Formula; Space group; Method; Magnetic moment [μB per atom]
Ag14As; C2/m; r²SCAN; 0.00